First-principles data

* wurtzite-phase Al0.75Sc0.25N in which phosphorus occupies 8.33% of the anion positions, zero external stress, single Al36Sc12P4N44 SQS cell, lowest-lying free (unconstrained) switching path found, 48-f.u. cell: DFT (PBEsol) (remark: not checked against measurements) switching barrier 67.5 meV per formula unit
* bare Mo(110), octylphosphonic acid adsorbed, 1.54 nm² cell: r2SCAN+rVV10 (remark: crowded by its periodic images) shortest distance from the molecule's O to the surface's Mo 2.22 Å, elongation of the molecule's most stretched P-O bond on adsorption 5 %, net Bader charge of the adsorbed molecule -0.27 e
* InGaZnO4 (amorphous, bare surface), C atom (bonded to 3 H and N; one of 8 alike) of intact adsorbed Zr(NMe2)4, θ = 0.86 nm⁻²: PBEsol ΔSCF on r2SCAN+rVV10 geometries (remark: not checked against measurements; one small patch, and a learned potential made the glass; partly dissociated, with a bond stretched by over 18%) core-level C 1s binding-energy shift (relative to C bonded to 3 H and N in gaseous Zr(NMe2)4) 0.21 eV
* RuSi (ruthenium monosilicide) (Pm-3m), O_{i}, lowest-energy site, O referenced to H2O with H2 as by-product: PBEsol on rescaled r2SCAN geometries (remark: not checked against measurements) solution energy (without zero-point energy) 4.25 eV, solution energy (with zero-point energy from r2SCAN) 4.05 eV